First-principles data

Calculations on a single Cu adatom on Cu(100) with Zr in a quarter of its top layer with transition-state theory on RPBE with r²SCAN+rVV10's prefactor (remark: not checked against measurements; a lower route may have been missed; the adatom is metastable, as it's lower once it enters or rearranges the surface; the adatom is partly embedded, or the surface buckles under it; the added element's arrangement is assumed) yield an adatom hop rate per path along the easy diffusion direction at 25 °C of 900 s⁻¹, an adatom hop rate per path along the easy diffusion direction at 100 °C of 88000 s⁻¹, an adatom hop rate per path along the easy diffusion direction at 250 °C of 1.6e+07 s⁻¹ and an adatom hop rate per path along the easy diffusion direction at 400 °C of 2.9e+08 s⁻¹.